Simulation summary

Task: estimate the r2SCAN+rVV10 result for the reaction MoO2Cl2 → MoO2Cl* + Cl* at a full inhibitor layer of aniline (bound by aniline → C6H6N* + ½ H2; 3.3 per nm²) on bare Ru(10-10) (0.92 nm² cell) (remark: not checked against measurements; an unconfirmed saddle; r2SCAN+rVV10's magnetism here may be an artefact; the inhibitors move aside, over an unknown barrier).
Answer: apparent activation energy relative to the separated reactants -0.24 eV and Ea from the adsorbed state 0.88 eV

Q: What does rev-vdW-DF2//r2SCAN+rVV10 give for the reaction O-H* + Hf(NMe2)4 → O-Hf(NMe2)3* + HNMe2 (Hf(NMe2)4 = tetrakis(dimethylamido)hafnium) at a full inhibitor layer of aniline (bound by aniline → C6H6N* + H*; 1.4 per nm²) on dried amorphous SiO2 surface exposing strained Si sites (free OH density 1.4 nm⁻²) (1.45 nm² surface unit cell) (remark: not checked against measurements; from a constrained structure, not a true saddle; one patch of a glass that a learned potential made; the slab has a lower form)?
A: The apparent activation energy relative to the separated reactants is -0.96 eV and the Ea from the adsorbed state is 0.67 eV.

Q: What does rev-vdW-DF2//r2SCAN+rVV10 give for the reaction [C4H9S]* + AlH3(NMe3) → [C4H9S]AlH3* + NMe3 (AlH3(NMe3) = trihydrido(trimethylamine)aluminium) at a full inhibitor layer of butanethiol (bound by BuSH → C4H9S* + ½ H2; 6.1 per nm²) on clean Cu(111) (1.48 nm² surface unit cell) (remark: not checked against measurements; a higher saddle may lie on the way)?
A: The apparent activation energy relative to the separated reactants is 2.31 eV and the Ea from the adsorbed state is 2.57 eV.

Task: estimate the optB88-vdW//r2SCAN+rVV10 result for the reaction [C8H17O3P]H* + Hf(NMe2)4 → [C8H17O3P]Hf(NMe2)3* + HNMe2 (Hf(NMe2)4 = tetrakis(dimethylamido)hafnium) at a full inhibitor layer of octylphosphonic acid (bound by OctPO3H2 + OH* → PC8H17O3* + H* + H2O; 5.0 per nm²) on amorphous HfO2 with 6.7 OH per nm² (1.19 nm² cell) (remark: not checked against measurements; from a constrained structure, not a true saddle; one patch of a glass that a learned potential made; the reference layer relaxed to a lower form).
Answer: apparent activation energy relative to the separated reactants 6.51 eV and Ea from the adsorbed state 7.34 eV

Q: What does rev-vdW-DF2//r2SCAN+rVV10 give for the reaction [C2H5O]* + Mo(CO)6 → [C2H5O]Mo(CO)5* + CO at a full inhibitor layer of ethanol (bound by EtOH → C2H5O* + ½ H2; 6.7 per nm²) on bare TiN(100) surface (1.78 nm² surface unit cell) (remark: not checked against measurements; from a constrained structure, not a true saddle)?
A: The apparent activation energy relative to the separated reactants is 4.22 eV.

Task: estimate the r2SCAN+rVV10 result for the reaction Hf(NMe2)4 → C8H23HfN4* + H* (by C-H scission; Hf(NMe2)4 = tetrakis(dimethylamido)hafnium) at a full inhibitor layer of CF3C2H4SH (bound by CF3C2H4SH → C3H4SF3* + ½ H2; 6.1 per nm²), less one molecule per cell, on clean W(110) (1.48 nm² surface unit cell) (remark: not checked against measurements; the reference layer relaxed to a lower form).
Answer: apparent activation energy relative to the separated reactants 1.86 eV, Ea from the adsorbed state 2.49 eV, transition-state energy difference between the inhibited and uninhibited surfaces (inhibited − uninhibited, each at its best site) 5.48 eV and reaction energy with the products still adsorbed, referenced to the separated reactants 0.24 eV

Q: What does rev-vdW-DF2//r2SCAN+rVV10 give for the reaction MoF6 → MoF5* + F* at a full inhibitor layer of butanal (bound by butanal → C4H7O* + ½ H2; 5.9 per nm²), less one molecule per cell, on clean Mo(110) (1.54 nm² surface unit cell) (remark: not checked against measurements; other bonds change too; the inhibitors move aside, over an unknown barrier; the top may be a constrained point on the way into the layer)?
A: The apparent activation energy relative to the separated reactants is -0.78 eV and the transition-state energy difference between the inhibited and uninhibited surfaces (inhibited − uninhibited, each at its best site) is 1.76 eV.

Q: What does rev-vdW-DF2//r2SCAN+rVV10 give for the reaction O-H* + MoO2Cl2 → O-MoO2Cl* + HCl at a full inhibitor layer of trimethoxy(phenyl)silane (bound by SiPh(OMe)3 + H* → SiC8H11O2* + CH4O; 1.8 per nm²) on a-Al2O3 slab with 7.2 surface OH per nm² (1.11 nm² surface unit cell) (remark: not checked against measurements; one patch of a glass that a learned potential made; the slab has a lower form)?
A: The apparent activation energy relative to the separated reactants is 0.32 eV, the Ea from the adsorbed state is 0.85 eV, the reaction energy with the products still adsorbed, referenced to the separated reactants is 0.29 eV and the E(separated products) − E(separated reactants) is -0.21 eV.

Q: What does HSE06-D3(BJ)//r2SCAN+rVV10 give for the reaction O-H* + Hf(NMe2)4 → O-Hf(NMe2)3* + HNMe2 (Hf(NMe2)4 = tetrakis(dimethylamido)hafnium) at a full inhibitor layer of (dimethylamino)trimethylsilane (bound by SiMe3(NMe2) + H* → SiC3H9* + C2H7N; 2.8 per nm²), less one molecule per cell, on w-CoO(0001) with a bridging OH density of 5.7 × 10¹⁴ cm⁻² (Co native oxide model) (1.40 nm² surface unit cell) (remark: not checked against measurements)?
A: The apparent activation energy relative to the separated reactants is -0.58 eV, the Ea from the adsorbed state is 0.21 eV, the reaction energy with the products still adsorbed, referenced to the separated reactants is -1.40 eV and the E(separated products) − E(separated reactants) is -1.36 eV.